Sr3Pt4Al4 (I-42m, #121) / GGA-PBEsol / DOS within ~0.4 eV of E_F: 0.466 states/eV per atom
Sc3In3TiSe8 (R-3m), Cd substituting for In, 1 in 6 / GGA-PBEsol (remark: doubtful) / net spin magnetic moment per cell: 0.341 μB / max. atomic spin moment m_s: 0.075 μB
YAu2Ga2 (I4/mmm, #139), (100) face, 6.0 Å film / PET-MAD-S 1.6 (machine-learned potential) / γ_surf: 1.23 J/m^2
MgNi2H3 (Cmce, #64) / GGA-PBEsol (remark: without LO-TO splitting) / highest optical phonon frequency at Γ: 1694 cm⁻¹
Ni2AlO4 (I4_1/amd, #141), Sn_Al center, 1 in 4 / r²SCAN / unit cell dimension a: 5.795 Å / c-axis length: 8.205 Å / average of the 4 shortest interatomic distances from the doping site: 1.962 Å / ΔV_atom/V_atom: 4.024 %
strontium metasilicate (SrSiO3) (Pna2_1, #33), (010) face, 16.9 Å film / HSE / electron affinity: 1.17 eV
YFe2Ge2 (I4/mmm, #139), (100) face, 5.9 Å film / r²SCAN / work function φ: 4.08 eV
ZrTi2Sn2Se10 (C2/m, #12), isolated sheet, 2 layers / rVV10 (remark: doubtful: the gap is so narrow that the bands may be crossed or inverted) / calculated direct band gap: 0.321 eV
YRh6Si4 (P-6m2, #187), Pd_Rh center (4-fold site), 1 in 18 / OFR2 / DOS within ~0.4 eV of E_F: 0.368 states/eV per atom
MgYNi2Si2 (P-3m1, #164) / MACE-MPA-0 (machine-learned potential) / elastic stiffness c44: 52.59 GPa / ν_H: 0.248 / longitudinal sound velocity v_l (polycrystalline): 6.120 km s⁻¹ / shear sound speed (polycrystalline): 3.544 km s⁻¹ / Debye temperature from elastic constants: 466.3 K
cesium tetrafluoroantimonate(III) (CsSbF4) (C2, #5), (100) face, 3.8 Å film / DFT-LDA / γ_surf: 0.23 J/m^2
Ba2YPdO6 (Fm-3m, #225), Ba_i[0] center, 40-atom cell / r²SCAN+SOC / DOS within ~0.4 eV of E_F: 0.564 states/eV per atom